{"formula": "Ti", "sg": "P63/mmc", "case": "Cl trapped at a vacancy, Cl next to 5 Ti", "xc": "RPBE on rescaled r²SCAN geometries", "remark": "not checked against measurements", "interstitial Cl–vacancy binding energy without zero-point correction (positive = attractive) [eV]": 1.12, "vacancy trap binding energy for the chlorine interstitial (attraction positive, r2SCAN ZPVE included) [eV]": 1.14}